Simulation summary

formula	symmetry	case	functional	result
alpha-quartz SiO2	-	C substituting for O neighboring S substituting for O (CO–SO), charge 0, C1 symmetry, atom: the defect's C, with 1 S and 2 Si as neighbours	RPBE at r²SCAN's lattice	highest single-atom vibrational wavenumber with all other atoms frozen 985 cm^-1
diamond cubic Si	-	C at an interstitial site neighboring H at an interstitial site (C_i–H_i), charge -1, C1 symmetry, atom: the defect's C, with 1 H and 3 Si as neighbours	DFT-r2SCAN	highest single-atom vibrational wavenumber with all other atoms frozen 889 cm^-1; Einstein wavenumber along the intermediate principal axis (all other atoms fixed) 790 cm^-1; Einstein wavenumber along the softest principal axis (all other atoms fixed) 638 cm^-1
4H-SiC	P63mc, no. 186	C interstitial neighboring H at an interstitial site (C_i–H_i), 4H polytype, charge +1, Cs symmetry, atom: the defect's H, with 1 C as neighbours	DFT-r2SCAN	highest single-atom vibrational wavenumber with all other atoms frozen 2855 cm^-1; Einstein wavenumber along the intermediate principal axis (all other atoms fixed) 1418 cm^-1; Einstein wavenumber along the softest principal axis (all other atoms fixed) 1160 cm^-1
baddeleyite-type HfO2	-	C substituting for O neighboring W substituting for Hf (CO–WHf), charge -2, at a 4-fold site of O, C1 symmetry, atom: the defect's C, with 1 W and 3 Hf as neighbours	DFT-r2SCAN	highest single-atom vibrational wavenumber with all other atoms frozen 818 cm^-1; Einstein wavenumber along the intermediate principal axis (all other atoms fixed) 634 cm^-1; Einstein wavenumber along the softest principal axis (all other atoms fixed) 578 cm^-1
beta-Si3N4	-	H at an interstitial site neighboring H at an interstitial site (H_i–H_i), charge 0, C3h symmetry, atom: the other of the defect's two H, with 1 H as neighbours	DFT-r2SCAN	highest single-atom vibrational wavenumber with all other atoms frozen 3160 cm^-1; Einstein wavenumber along the intermediate principal axis (all other atoms fixed) 578 cm^-1; Einstein wavenumber along the softest principal axis (all other atoms fixed) 573 cm^-1